Crystal	Space group	Case	Theory	Remark	Result
Cd1 P2 Si1	I-42d, no. 122	+2% isotropic strain within the (100) plane	PBEsol	-	atomic volume 21.3 Å3/atom
Au2 Ge1 Hg1 Te4	I-42m, no. 121	in the unit cell of Au2HgSiTe4	PBEsol	without LO-TO splitting	ω_max(Γ) 210 cm^-1
Hg4 Mn1 Se2 Te3	Imm2, no. 44	-	PBEsol	not the ground state	longitudinal wave speed cL in a polycrystal 2.919 km/s; polycrystalline shear wave velocity 1.324 km/s; ΘD (elastic) 141.1 K
ScSnO2	R-3m	-	PBEsol	-	bulk modulus K 126 GPa
Hf1 N3 W2	R32, no. 155	-	PBEsol	without LO-TO splitting	ω_max(Γ) 623 cm^-1
C4 Nb3 Ti1	Cmmm, no. 65	-	vdW-DF3-opt1	-	DOS near EF (about ±0.2 eV) 0.357 states/eV per atom
Al5As2Sb3	I-4m2	-	PET-OMAD-S (machine-learned potential)	-	formation energy -0.22 eV per atom
ordered Zr0.5Ti0.5Ge0.5Si1.5	C2, no. 5	-	HSE06	-	DOS near EF (about ±0.4 eV) 0.277 states/eV per atom; maximum phonon frequency at Γ (simulation cell) 404.1 cm^-1
ordered In0.25Al0.75As	Pm, no. 6	-	GLLB-SC	-	hole conductivity effective mass (directional harmonic mean) 0.299 m₀
Mg2Cd4Se3STe2	P1	-	PBEsol	-	conduction-band effective mass 0.11 m₀
ordered Mg0.5Zn0.5S	R3m, no. 160	-3% isotropic strain within the (0001) plane	TM	-	total energy per atom referenced to zero strain 16.49 meV/atom; average in-plane stress (σxx + σyy)/2 (tensile > 0) -4.141 GPa
wolframite-type ScNbO4	P2/c, no. 13	-	LDA	-	atomic volume 11.1 Å3/atom